monoclinic Sr₄BaN₂Se₂ (C2/m), lattice fixed to that of BaSr₄N₂S₂ by PBEsol (remark: without LO-TO splitting) -> highest phonon wavenumber at q = 0 (without LO–TO splitting) 384 cm⁻¹
tetragonal Ti₂LaBaO₅ (P4/mmm) by PBEsol -> wavenumber of the lowest-lying optical phonon at the Brillouin zone centre (negative if imaginary) 94.30 cm⁻¹, phonon contribution to the basal-plane electrical resistivity at 300 K 25.16 uOhm cm, phonon contribution to the c-axis resistivity at 300 K 116.6 uOhm cm, electron-phonon interaction constant lambda 0.358, electron mean free path (EMFP) at 300 K 7.056 nm
tetragonal Al₄HgCu (P4/mmm) by HSE06 -> atomic volume 18 A^3/atom
orthorhombic Sn₂Au (Pnnm) by PET-OMat-S (machine-learned potential) -> wavenumber of the lowest-lying optical phonon at the Brillouin zone centre (negative if imaginary) 35.54 cm⁻¹
triclinic Sc₂AsPSe₈ (P1) by r2SCAN+D3(BJ) (remark: doubtful) -> εs 25
PbCdSnS3 (P3m1) by HSE06 -> calculated energy band gap 0.9 eV
Ag2MgGeSeTe3 (Cm) by PBEsol -> wavenumber of the lowest-lying optical phonon at the Brillouin zone centre (negative if imaginary) 28.25 cm⁻¹
rhombohedral BaLi₂Na₂P₂ (R-3m) by HSE06 -> calculated smallest direct gap 1.839 eV, directional harmonic mean hole mass ⟨1/mh*⟩⁻¹ 0.490 mₑ, Hill shear modulus 27.73 GPa, VRH-averaged elastic modulus E 66.31 GPa, elastic stiffness coefficient c11 80.68 GPa, elastic stiffness coefficient c12 18.69 GPa